DFT results

* Al2GaAs3 (P3m1), neutral v_{As} center (next to 1 Al and 3 Ga), pure-element reservoirs, 24-atom supercell: rSCAN (remark: doubtful: it includes the strain energy of another functional's geometry) energy of formation 3.70 eV
* RhCs2F4Cl2 (I4/mmm), neutral v_{Cs} center, pure-element reservoirs, 36-atom supercell: PET-OMat-S+D3(BJ) (machine-learned potential) energy of formation 5.13 eV
* AuAgRuO5 (Imm2): vdW-DF-cx (remark: doubtful: it includes the strain energy of another functional's geometry) excess enthalpy over a mechanical mixture of I4mm RuAg2O5 and I4mm RuAu2O5 -45.98 meV/atom
* ZnCu2SiSe2Te2 (Fmm2), neutral v_{Se} center, pure-element reservoirs, 32-atom supercell: r²SCAN (remark: doubtful: it includes the strain energy of another functional's geometry) energy of formation 2.73 eV